## Au2In [P63/mmc]
LDA results
density of states within about 0.2 eV of the Fermi energy: 0.258 states/eV per atom

## Au3In3N2Sb2 [P4mm], at a pressure of 0.5 GPa
PBEsol results
density of states within about 0.2 eV of the Fermi energy: 0.414 states/eV per atom

## rock-salt YAs [Fm-3m]
AM05 results
density of states within about 0.2 eV of the Fermi energy: 0.119 states/eV per atom

## PtSb [P6_3/mmc], from an initial WZ structure
LDA results
remark: doubtful
density of states within about 0.2 eV of the Fermi energy: 0.628 states/eV per atom
mean magnitude of the group velocity on the Fermi surface: 6.936 10⁵ m/s

## GeSe2 [P4_2/mnm]
PBEsol results
density of states within about 0.2 eV of the Fermi energy: 0.586 states/eV per atom

## LaPt5 [P6/mmm], -1.5% biaxial strain in the (0001) plane
PW91 results
remark: doubtful
density of states within about 0.2 eV of the Fermi energy: 0.613 states/eV per atom

## delta′-LiAl3 [Pm-3m], +2.25% shear strain between [001] and [110]
PBE results
density of states within about 0.2 eV of the Fermi energy: 0.319 states/eV per atom
mean magnitude of the group velocity on the Fermi surface: 11.85 10⁵ m/s
strain energy Es: 0.908 meV/atom
shearing stress (τ): 0.890 GPa

## W4Cr [R-3m], -2% biaxial strain parallel to (11-20)
r2SCAN results
density of states within about 0.2 eV of the Fermi energy: 0.469 states/eV per atom
strain energy Es: 21.69 meV/atom
average in-plane stress (tensile positive): -11.90 GPa

## WCu [R-3m]
PBEsol results
density of states within about 0.2 eV of the Fermi energy: 0.610 states/eV per atom
mean magnitude of the group velocity on the Fermi surface: 5.648 10⁵ m/s

## NbW5IrPt [Pmm2]
TPSS results
density of states within about 0.2 eV of the Fermi energy: 1.056 states/eV per atom

## W2MoSi6 [C2/m], +1.5% biaxial strain parallel to (001)
revPBE results
density of states within about 0.2 eV of the Fermi energy: 0.095 states/eV per atom

## TiMoRu3Co3 [P4mm], at 6 GPa
PBEsol results
density of states within about 0.2 eV of the Fermi energy: 1.105 states/eV per atom